{"compound": "YAG (YAG)", "system": "holes", "method": "HSE", "Seebeck coefficient at 900 K and a carrier concentration of 1e+18 cm⁻³ [uV/K]": 825, "Seebeck coefficient at 900 K and a carrier concentration of 1e+19 cm⁻³ [uV/K]": 626, "Seebeck coefficient at 900 K and a carrier concentration of 1e+20 cm⁻³ [uV/K]": 428, "Seebeck coefficient at 900 K and a carrier concentration of 1e+21 cm⁻³ [uV/K]": 233}
{"compound": "YSc3(BO3)4", "space_group": "P-1", "system": "holes", "method": "r2SCAN + SOC", "Seebeck coefficient at 900 K and a carrier concentration of 1e+18 cm⁻³ [uV/K]": 848, "Seebeck coefficient at 900 K and a carrier concentration of 1e+19 cm⁻³ [uV/K]": 649, "Seebeck coefficient at 900 K and a carrier concentration of 1e+20 cm⁻³ [uV/K]": 451, "Seebeck coefficient at 900 K and a carrier concentration of 1e+21 cm⁻³ [uV/K]": 254}